DFT results

At the PBEsol level, Ag1 Se2 Tl1 in I-4m2, No. 119 shows an average DOS within approximately ±0.2 eV of the Fermi level of 0.560 states/eV per atom and a mean Fermi speed of 5.633 10⁵ m/s.
At the GFN1-xTB (tight binding) level, Ge1 Si1 in P63/mmc, No. 194 shows a Hill-averaged shear modulus GH of 37.57 GPa, an isotropic Young's modulus in the Voigt–Reuss–Hill (VRH) scheme of 96.81 GPa, a single-crystal elastic constant C11 of 132.9 GPa, a single-crystal elastic constant C12 of 52.99 GPa, a single-crystal elastic constant C13 of 43.43 GPa and a single-crystal elastic constant C33 of 140.9 GPa.
At the PBEsol level, marcasite-type OsSb2 shows a minimum optical phonon frequency ω_min at the Γ point (imaginary modes negative) of 92.90 cm^-1.
According to HSE06, Rb2 S1 in Fm-3m, No. 225 (in the K2S lattice) has a calculated Eg (direct) of 3.715 eV.
According to HSE06@PBE, a freestanding sheet of Ge1 Te1 (biaxially strained in plane by -1%) has a calculated Eg (direct) of 1.138 eV.
At the SevenNet-0 (machine-learned potential) level, tetragonal rutile SnO2 ((110) biaxial strain, ε = +2%) shows a ΔE vs. the undeformed cell of 13.09 meV atom⁻¹ and an average in-plane normal stress (+ tensile, − compressive) of 7.993 GPa.
According to PBEsol, NaAgB2Se4 in I422 has a conduction-band effective mass of 0.14 m₀.
At the PBE level, Fe1 Mo2 in P-3m1, No. 164 (P-3m1 site ordering, fraction of unlike pairs = 67%) shows an average DOS within approximately ±0.4 eV of the Fermi level of 0.931 states/eV per atom, a degree of spin polarisation around EF of 23.09 % and a maximum spin magnetic moment on a single atom of 2.055 μB.
According to PBEsol, Lu1 O8 Ta2 Y1 in P2, No. 3 (+3% (001) biaxial strain, out-of-plane dimension fixed) has a hole conductivity effective mass (directional harmonic mean) of 1.826 m₀, a ΔE vs. the undeformed cell of 18.58 meV atom⁻¹ and an average in-plane normal stress (+ tensile, − compressive) of 7.897 GPa.
At the PBEsol level, Ga5P2As2Sb in Cm (-4.5% biaxial strain in the (001) plane, other dimensions held) shows a calculated energy band gap of 0.43 eV.
At the PBE level, Co1 Rh1 in C2/m, No. 12 shows a ⟨d⟩ from the Co site to its 12 NNs of 2.608 angstrom.
At the LDA level, CaF2-type CoSi2 (uniaxial ε_[111] = +2.4%, ε⊥ = 0) (remark: without LO-TO splitting) shows a highest phonon wavenumber at q = 0 (without LO–TO splitting) of 336 cm^-1.